Calculated properties

Task: estimate the HSE06 result for Zr2As2S (I4/mmm).
Answer: computed band gap 0.00 eV

Task: estimate the GW (G₀W₀@r2SCAN) result for B3As2Sb (P3m1) ((10-10) biaxial strain, ε = -2.25%).
Answer: computed band gap 1.09 eV

Task: estimate the rVV10 result for HfSn2Te6 (P-3m1) (+2% equibiaxial strain in (0001), other strain components zero).
Answer: computed band gap 0.00 eV

Task: estimate the r2SCANh result for La2YC3O9F3 (Amm2) (remark: doubtful: the step to a band edge, which was taken from another method's bands, may not hold here).
Answer: computed band gap 6.31 eV

Task: estimate the BLYP result for Au2CdSiSe2Te2 (Fmm2).
Answer: computed band gap 0.00 eV

Q: What does HSE06 give for Pb3HgSe3Te (R3m)?
A: The computed band gap is 0.73 eV.

Task: estimate the HSE06 result for Zn4SeS2Te (I-4) ((100) biaxial strain, ε = -1%).
Answer: computed band gap 2.56 eV

Task: estimate the DD-r2SCANH result for Pb2Hg4Se3S3 (P1) (+3% equibiaxial strain in (001), other strain components zero).
Answer: computed band gap 1.98 eV